DFT results

| Formula | Symmetry | Case | Theory | Remark | Average κ<sub>L</sub> at 100 K (HSE06, BTE) [W/(m·K)] | κ<sub>L</sub> along the lowest-κ direction at 100 K (HSE06, BTE) [W/(m·K)] | Lattice thermal conductivity anisotropy ratio κ<sub>max</sub>/κ<sub>min</sub> at 100 K (BTE, HSE06) |
|---|---|---|---|---|---|---|---|
| MoO<sub>5</sub>S | P2<sub>1</sub>/m, monoclinic | temperature: 100 | Boltzmann equation in the hybrid HSE06 | without scattering by spins | 11.09 | 6.68 | 2.31 |